DFT results

Within r²SCAN, PrBeN (Cmcm) (remark: 4f moments left out) is found to have a net moment of 0.0 μB per atom. Within r²SCAN, Pd3S2(01-12) surface (R32) is found to have a surface energy of 0.6 J/m². Mn4FeGa (C2/m) (non-spin-polarized) was studied in r²SCAN, where its density equals 8.80 g/cm³, its cohesive energy equals 2.90 eV/atom and its states at Fermi level equals 1.697 per eV per atom. Within r2SCAN+rVV10, tellurium tetrafluoride(113) surface (P212121) is found to have a surface energy of 0.3 J/m². The (11-3) surface of Ni3ZnB2 (C2/m) (no spin) was studied in r²SCAN, where its work function equals 5.1 eV. A neutral O vacancy in perovskite YTiO3 (Pnma) was studied in r2SCAN+U, where its change of the net moment by a vacancy equals 0.00 μB. Sr3Al2As4(101) surface (C2/c) was studied in r²SCAN, where its ionization potential equals 4.0 eV. ZrTiSi2 (Pmn21) was studied in GGA-PBEsol, where its density equals 5.10 g/cm³, its energy above competing phases equals 24 meV/atom and its states at Fermi level equals 0.26 per eV per atom.